Computed values

crystal, symmetry, system, functional, remark, result
(11-20) NiPt₂Co surface, "R-3m, no. 166", 6.7 Å film, DFT-HSE06, -, calculated band-gap energy 0.00 eV
In3Al2N2P3, Imm2, "(010) surface, 5.8 Å film", PET-OMAD-S (machine-learned potential), -, γ_surf 1.04 J/m^2
ordered GaAs₀.₂₅Sb₀.₇₅, "Cm, no. 8", "point defect Al_Ga (site 2 of 6), 6.25% Al", DFT-PBEsol, -, calculated energy gap between occupied and unoccupied states 0.000 eV
pyrite IrO₂, -, "point defect P_O, 1 in 16", r2SCAN+rVV10, -, mean density of states in a window of roughly ±0.4 eV centred on EF 0.586 states/eV per atom
wurtzite ZnS, "P6₃mc, no. 186", "point defect Ta_Zn, 1 in 18", revM11, -, net μ_spin per cell 3 Bohr magnetons; max. atomic spin moment ms 1.705 Bohr magnetons
CuNaRbP, "P2₁/m, no. 11", -, evGW0@r2SCAN, -, calculated band-gap energy 1.33 eV
D019 Fe3Ge, P63/mmc, "Pb substituting for Ge, 16.7% Pb", DFT-HSE06, "doubtful: the cells may be in different spin or electronic states, so their differences needn't come from the stated change", mean density of states in a window of roughly ±0.4 eV centred on EF 0.342 states/eV per atom; spin polarisation in the vicinity of the Fermi level -31.08 %; net μ_spin per cell 52.6 Bohr magnetons; max. atomic spin moment ms 3.108 Bohr magnetons
SnAlBaH, "P3m1, no. 156", "point defect V_Ba⁰, 36-atom cell, from the pure elements", DFT-HSE06, doubtful: it includes the strain energy of another functional's geometry, E_f 4.85 eV
Al₃In₄P₇, "R3m, no. 160", "point defect V_In⁰ (site 4 of 4), 42-atom cell, from the pure elements", SevenNet-l3i5 (machine-learned potential), -, E_f 3.15 eV
AgMg₂F₅, "Cmcm, no. 63", "point defect V_F⁰ (site 1 of 3), 48-atom cell, from the pure elements", DFT-PBEsol, -, E_f 5.23 eV
FeZrH, "Pmma, no. 51", -, PBEsol+DMFT, -, largest paramagnetic-state d-shell local moment at long times 0.875 Bohr magnetons; largest instantaneous d-shell magnetic moment 1.856 Bohr magnetons; quasi-particle mass in units of the bare band mass 2.449
WN₂, "Fd-3m, no. 227", "vanadium dopant on a tungsten site, 25% V", LC-ωPBE, -, calculated energy gap between occupied and unoccupied states 0.000 eV